formula	symmetry	functional	position of the reflectivity dip [nm]	dip reflectance [%]
HfRhRuZr	F4̄3m	r2SCAN	460	39
Ga₂La₄Mg	R3̄m	r2SCAN	630	52
Ag3Al7	P-1	r2SCAN	440	78
Al₃Cu₄Mg₂	Cmce	r2SCAN	550	54
BiRh₂Sb	P6̄m2	r2SCAN	390	36
Ca₂In₆Mg	P3̄m1	r2SCAN	720	66
Ba₄Pt₃	I4̄3d	r2SCAN	610	20
CaRhSr₃	C2/m	r2SCAN	520	45